Calculated properties

Sr5Ga2Bi in I4/mcm, Sn substituting for Ga (site 2 of 2), 12.5% Sn
functional: r²SCAN+rVV10
density of states N(E) averaged over approximately EF ± 0.4 eV: 0.750 states/eV per atom

Sn3Ge7 in No. 119
functional: DFT (r2SCAN)
density of states N(E) averaged over approximately EF ± 0.4 eV: 0.081 states/eV per atom

UFe2P2 in No. 139, Ru-on-Fe substitution, 1 of 10 replaced
functional: DFT-PBEsol
density of states N(E) averaged over approximately EF ± 0.4 eV: 1.474 states/eV per atom
spin polarisation in the vicinity of the Fermi level: 11.69 %
net spin magnetization integrated over the cell: 1.588 μB
largest on-site spin moment: 0.645 μB

Ca2Pd4SnGe3 in No. 21, Ga-on-Ge substitution (4-fold site), 1 of 9 replaced
functional: hybrid DFT (HSE06)
density of states N(E) averaged over approximately EF ± 0.4 eV: 0.364 states/eV per atom